DFT results

r2SCAN meta-GGA predicts that an YbS₂(1 2 0) slab (P1̄) (top layer 2 S, then 5 S) has an atom-projected moment m of the Yb atoms closest to the surface of 0.54 Bohr magnetons.

r2SCAN meta-GGA gives the (10-10) surface of Zr2InC MAX phase (P63/mmc) (ending in In (out of Zr2In) over 2 Zr (out of Zr2In) and 2 C) a direction-averaged surface stress (tensile positive) of 1.5 N/m.

HSE06 hybrid DFT gives a WSc₃O₇(1 1 0) slab (C222₁) (top layer half a layer of O, then 2 O and 2 Sc, from the bulk band edges) an ionisation energy of 5.08 eV.

r2SCAN meta-GGA predicts that the (001) surface of VCrB3 (Cmcm) (ending in VCrB3 over VCrB3) has an outward relaxation of surface B atoms relative to the slab center of 0.01 angstrom, an outward relaxation of surface Cr atoms relative to the slab center of -0.03 angstrom and an outward relaxation of surface V atoms relative to the slab center of -0.10 angstrom.

r2SCAN meta-GGA predicts that the (110) surface of CeAu4Si2 (Cmmm) (ending in Au over Ce and, on the other side, ending in Au over Si) has an averaged surface energy E_surf of 1.20 J/m2 and a mean tensile surface stress averaged over in-plane directions of 1.8 N/m.

RPA+ on r2SCAN's orbitals predicts that vacancy-assisted diffusion of substitutional O on C sites in SiC (4H, q=+2) (remark: this method missed its lab check) has a migration barrier in the (0 0 1) plane of 4.19 eV.

HSE06 hybrid DFT gives the vacancy–Ca complex (V_O–Ca_Hf) in monoclinic HfO₂ (P2₁/c) (remark: the host may rearrange around Ca_Hf(0)) a binding energy of the complex (> 0 is attractive) for neutral defects of 6.90 eV.

r2SCAN meta-GGA predicts that a WHfSi(1 0 0) slab (Pnma) (top layer Si, then W) has a γ_surf of 2.94 J/m2.

r2SCAN meta-GGA gives a substitutionally disordered alloy of Sc₀.₅Zr₀.₅Si (Cmcm) an alloy formation energy relative to the end members of 8.0 meV atom⁻¹, a mixing enthalpy interaction parameter of 0.064 eV per shared site, a ρ of 4.48 g/cc and a V/V_Vegard − 1 of -0.2 %.

HSE06 hybrid DFT predicts that an Al₂CuAgTe₄(1 0 1) slab (I4̄) (top layer Te, then Al, from the bulk band edges) has an electron affinity χ of 3.47 eV.

r2SCAN meta-GGA gives an isolated V impurity in MnScGe (P6̄2m) (remark: it replaces Sc; with a chemical potential of -1.67 eV for the replaced atom) a solution enthalpy referenced to the pure solute element of -0.45 eV.

r2SCAN with HSE06 band edges gives an interstitial H atom in orthorhombic Mo₃Al₂O₁₂ a number of unpaired electrons in the +1 charge state of 0.00, a number of unpaired electrons in the 0 charge state of 1 and a number of unpaired electrons in the -1 charge state of 0.00.